Simulation summary

amorphous InGaO_x (In/Ga = 1/1), O atom (bonded to 1 In and 2 Ga; 3.65 Å from the defect) at an O vacancy with one H 2.1 Å away (charge -1; as H on metal; the missing O was bonded to 1 In and 2 Ga; the metals nearest to the vacant site are Ga at 1.4 Å, In at 1.7 Å, Ga at 2.5 Å, Ga at 3.4 Å and Ga at 3.4 Å) by HSE06 on r2SCAN geometries (remark: such values missed their lab check; a learned potential made the glass; the structure isn't a minimum in HSE06; metals trap two of the electrons, and in HSE06 such forms are almost never as stable as charge +1) -> oxygen-17 quadrupolar coupling C_Q 6.52 MHz